DFT results

Ni₆IrCu (space group Fm-3m); DFT-r2SCAN; net magnetic moment μ: 0.61 μ_B/atom